Calculated properties

compound; symmetry; system; method; remark; result
Na2PbMnCl6; R3; Br substituting for Cl (site 1 of 2), 1 in 24; r2SCAN; -; "total spin moment per cell 20 μB; maximum atom-resolved spin moment 4.569 μB"
ordered HfGe0.5Si0.5O4; C2; lanthanum atom occupying a hafnium lattice site (La_Hf) (site 1 of 2), 1 in 4; r2SCAN; -; "total spin moment per cell 1 μB; maximum atom-resolved spin moment 0.209 μB"
MgHgZnS3; P3m1; bismuth atom occupying a mercury lattice site (Bi_Hg) (site 2 of 2), 1 in 8; LDA; doubtful: the moment doesn't fit the electron count, so bands are partly filled on this k-mesh; "total spin moment per cell 0.555 μB; maximum atom-resolved spin moment 0.033 μB"
La2GeI2; R-3m; arsenic atom occupying a germanium lattice site (As_Ge), 1 in 7; DD-RSH-CAM; doubtful; total spin moment per cell 1 μB
tetragonal SrMoO4; -; titanium atom occupying a strontium lattice site (Ti_Sr), 1 in 8; r2SCAN+D3(BJ)-ATM; -; "total spin moment per cell 2 μB; maximum atom-resolved spin moment 1.315 μB"
KNaLaNbO5; P4/nmm; Ge substituting for Nb, 1 in 4; r2SCAN; -; "total spin moment per cell 1 μB; maximum atom-resolved spin moment 0.223 μB"
LuF3; Pm-3m; neutral hydrogen interstitial (H_i), 32-atom cell; r2SCAN+D3(BJ); -; "total spin moment per cell 1 μB; maximum atom-resolved spin moment 0.903 μB"
3R β-CuCNS; -; antimony atom occupying a carbon lattice site (Sb_C), 1 in 8; AK13; -; "total spin moment per cell 1 μB; maximum atom-resolved spin moment 0.579 μB"
NaI3O8; P-4; phosphorus atom occupying an oxygen lattice site (P_O) (site 4 of 4), 3.12% P; r2SCAN; -; "total spin moment per cell 1 μB; maximum atom-resolved spin moment 0.530 μB"
ordered Sn0.25Ge0.5Si0.25Se2; P2; gallium atom occupying a germanium lattice site (Ga_Ge) (site 2 of 2), 1 in 8; BEEF-vdW; doubtful: the moment doesn't fit the electron count, so bands are partly filled on this k-mesh; "total spin moment per cell 0.758 μB; maximum atom-resolved spin moment 0.083 μB"
ferroelectric LiNbO3; -; neutral lithium-on-niobium antisite defect (Li_Nb), 40-atom cell; vdW-DF; -; "total spin moment per cell 4 μB; maximum atom-resolved spin moment 1.006 μB"
Ca2GeS4; P21; As substituting for S (site 3 of 4), 1 in 16; r2SCAN+D3(BJ); -; "total spin moment per cell 1 μB; maximum atom-resolved spin moment 0.388 μB"
SrCaH2B5O10Cl; P1; silicon atom occupying a boron lattice site (Si_B) (site 5 of 5), 1 in 10; r2SCAN+D4; -; "total spin moment per cell 1 μB; maximum atom-resolved spin moment 0.242 μB"
ordered Cs0.5K0.5ClF; I4mm; neutral chlorine vacancy defect (v_Cl) (5-fold site), 30-atom cell; r2SCAN; -; "total spin moment per cell 1 μB; maximum atom-resolved spin moment 0.520 μB"
InGa2N2As; P3m1; neutral nitrogen vacancy defect (v_N) (next to 4 Ga), 48-atom cell; PBEsol; doubtful: the moment doesn't fit the electron count, so bands are partly filled on this k-mesh; "total spin moment per cell 0.553 μB; maximum atom-resolved spin moment 0.042 μB"
ZrSSe; P2/m; neutral sulfur vacancy defect (v_S), 24-atom cell; rVV10; doubtful: the moment doesn't fit the electron count, so bands are partly filled on this k-mesh; "total spin moment per cell 1.444 μB; maximum atom-resolved spin moment 0.151 μB"
Cs2SeF2Cl4; I4/mmm; bismuth atom occupying a selenium lattice site (Bi_Se), 1 in 4; TASK; -; "total spin moment per cell 1.006 μB; maximum atom-resolved spin moment 0.165 μB"
SrGa2B2O7; R32; germanium atom occupying a boron lattice site (Ge_B), 1 in 8; r2SCAN; -; "total spin moment per cell 1 μB; maximum atom-resolved spin moment 0.149 μB"
Ba4As2ClI; P2/m; neutral As interstitial, 32-atom cell; HLE16; -; "total spin moment per cell 1 μB; maximum atom-resolved spin moment 0.310 μB"
CaGe2O5; P-1; Ta substituting for Ca, 1 in 4; SCAN+rVV10; -; "total spin moment per cell 1 μB; maximum atom-resolved spin moment 0.229 μB"
In3Ga3SSe5; -; zinc atom occupying a gallium lattice site (Zn_Ga) (next to 1 In, 2 S and 1 Se) in a sheet, 1 in 9; r2SCAN; -; "total spin moment per cell 1 μB; maximum atom-resolved spin moment 0.140 μB"
ordered In0.125Ga0.75Al0.125N; F-43m; neutral copper interstitial (Cu_i), 32-atom cell; rSCAN; doubtful; "total spin moment per cell 0.143 μB; maximum atom-resolved spin moment 0.007 μB"
Y3Ag4InS8; C2/m; Hg substituting for Ag (site 1 of 3), 1 in 8; r2SCAN0; doubtful; "total spin moment per cell 0.000 μB; maximum atom-resolved spin moment 0.000 μB"
MgPbF6; R-3; bismuth atom occupying a lead lattice site (Bi_Pb), 1 in 4; PBEsol; -; "total spin moment per cell 1 μB; maximum atom-resolved spin moment 0.179 μB"